crystal & case & functional & result \\
\hline
AlN & pair made of a Mg substitutional on Al and a Mg substitutional on Al ($\mathrm{Mg_{Al}}$–$\mathrm{Mg_{Al}}$), charge +1, spin 3/2, about C1 symmetry, nucleus: N with 3 Al at 1.90 to 1.93 Å and 1 Mg at 2.12 Å, 3.27 Å from the atom with the most spin & HSE06 & isotropic ¹⁴N hyperfine coupling a 5.10 MHz; axial ¹⁴N hyperfine coupling b (A∥ = a + 2b) 9.69 MHz; quadrupole coupling eQVzz/h of ¹⁴N 4.83 MHz; field-gradient asymmetry η 0.02; net spin on the atom (in its Voronoi cell) 0.614 electrons; net s spin on the atom (in its PAW sphere) 0.014 electrons \\
c-BN & Cu on B's site, charge +1, spin 3/2, about Td symmetry, nucleus: N with 3 B at 1.54 Å and 1 Cu at 1.80 Å, 1.8 Å from the atom with the most spin, mean of 4 alike & PBEsol on HSE06 geometries & isotropic ¹⁴N hyperfine coupling a 3.21 MHz; axial ¹⁴N hyperfine coupling b (A∥ = a + 2b) 5.12 MHz; quadrupole coupling eQVzz/h of ¹⁴N 0.62 MHz; net spin on the atom (in its Voronoi cell) 0.313 electrons \\